Calculated properties

According to revPBE, Pt₂NiRu [P4/mmm, tetragonal] (on the lattice of RuNiCu2) has a net magnetic moment μ of 0.00 μB per atom.

According to MS2, rutile vanadium dioxide (started as rutile) has a net magnetic moment μ of 0.33 μB per atom.

At the TPSS level, Zn₂Ti [P6₃/mmc, hexagonal] (-0.5% uniaxial strain along [11-20]) shows a net magnetic moment μ of 0.42 μB per atom.

At the PBEsol level, NbCu₄Li₃O₈ [C2/m, monoclinic] (-1.2% uniaxial strain along [001]) shows a net magnetic moment μ of 0.13 μB per atom.